{"compound": "BiSc2NaO6", "space_group": "R3", "method": "hybrid DFT (HSE06)", "V/N [A^3/atom]": 12.7}
{"compound": "PtPdH6", "space_group": "R-3", "method": "PBEsol+SOC", "DOS within ~0.2 eV of E_F [states/eV per atom]": 0.130}
{"compound": "Hg7Se6Te", "space_group": "R3m", "system": "under 1.5 GPa pressure", "method": "DFT (r2SCAN)", "minimum optical phonon frequency ω_min at the Γ point (imaginary modes negative) [1/cm]": 11.39}
{"compound": "Bi2In4SbSe", "space_group": "I-42m", "method": "SevenNet-0 (machine-learned potential)", "V/N [A^3/atom]": 37.6}
{"compound": "Ba", "space_group": "Im-3m", "system": "+3% biaxial strain in the (001) plane, other dimensions held", "method": "HSEsol", "DOS within ~0.2 eV of E_F [states/eV per atom]": 1.096, "⟨v_F⟩ [10⁵ m/s]": 4.133, "total energy per atom referenced to zero strain [meV per atom]": 7.108, "average of the two in-plane principal stresses (tension taken as positive) [GPa]": 0.537}
{"compound": "CuNiHfSi2", "space_group": "I-4m2", "method": "DFT (r2SCAN)", "crystal density [g/cm3]": 8.692, "mean nearest-neighbour distance [Å]": 2.400, "a [Å]": 3.708, "lattice parameter c [Å]": 9.916, "mean Hf-site bond distance (CN = 16) [Å]": 2.978}
{"compound": "WPb2CaO6", "space_group": "C2/m", "method": "OFR2", "V/N [A^3/atom]": 14.1}
{"compound": "Rb2SBr4", "space_group": "I4/mmm", "method": "hybrid DFT (HSE06)", "ΔE_f [eV atom⁻¹]": -1.09}
{"compound": "ZnAuIrZr", "space_group": "I-4m2", "method": "vdW-DF-cx", "ΔE_f [eV atom⁻¹]": -0.55}
{"compound": "PdPt2Fe", "space_group": "P4/mmm", "method": "PET-OMat-S (machine-learned potential)", "remark": "not the ground state", "C44 [GPa]": 79.56, "isotropic Poisson ratio (VRH)": 0.319, "longitudinal wave speed c_L in a polycrystal [km/s]": 4.009, "S-wave velocity of the polycrystalline material [km/s]": 2.069, "Debye temperature from elastic constants [K]": 281.5}
{"compound": "IrNi2Ag", "space_group": "R-3m", "method": "DFT (PBEsol)", "minimum optical phonon frequency ω_min at the Γ point (imaginary modes negative) [1/cm]": 66.92}
{"compound": "Ag2BeGeSe4", "space_group": "I-4", "method": "hybrid DFT (HSE06)", "V/N [A^3/atom]": 23.1}